{"formula": "chalcopyrite MgSiN2", "sg": "I-42d, tetragonal", "case": "P = 5 GPa", "xc": "TASK", "calculated Eg [eV]": 4.92, "lab value": "MgSiN2 (Pna21) at ambient pressure: band gap = 5.6 eV (X-ray emission and absorption)"}